At the DFT (r2SCAN) level, NiBa<sub>5</sub>O<sub>2</sub> (space group P2<sub>1</sub>/m) shows a formation energy of -1.37 eV/atom. According to DFT (r2SCAN), Ge<sub>3</sub>N<sub>4</sub> (space group P-43m) has a formation energy of 0.02 eV/atom. Experiment gives Ge3N4 (phase not stated) a formation enthalpy of -15.1 kcal/mol (298 K). According to DFT (r2SCAN), SrYGaTe4 (space group I4/mcm) has a formation energy of -1.12 eV/atom. According to DFT (r2SCAN), Ru<sub>2</sub>RhO<sub>6</sub> (space group C2/m) has a formation energy of -1.06 eV/atom. At the r²SCAN+rVV10 level, ZrAl<sub>2</sub>S<sub>5</sub> (space group P3m1) shows a formation energy of -1.44 eV/atom. According to DFT (r2SCAN), Sr2AlS3 (space group P2) has a formation energy of -1.92 eV/atom. At the DFT (r2SCAN) level, GaZnNi<sub>3</sub>MnBaGeAs (space group P4/nmm) shows a formation energy of -0.53 eV/atom. At the OFR2 level, AuMn<sub>2</sub> (space group I4/mmm) shows a formation energy of -0.14 eV/atom. According to r²SCAN+rVV10, ScAs<sub>3</sub>S<sub>6</sub> (space group P6<sub>3</sub>) has a formation energy of -0.58 eV/atom. At the DFT (r2SCAN) level, TaYSrBaO<sub>6</sub> (space group P2<sub>1</sub>) shows a formation energy of -3.46 eV/atom. At the r²SCAN+rVV10 level, BeP<sub>2</sub> (space group I4<sub>1</sub>/amd) shows a formation energy of -0.34 eV/atom. According to DFT (r2SCAN), Fe<sub>4</sub>Hf<sub>4</sub>Ge<sub>3</sub>Si<sub>4</sub> (space group I4/mmm) has a formation energy of -0.55 eV/atom.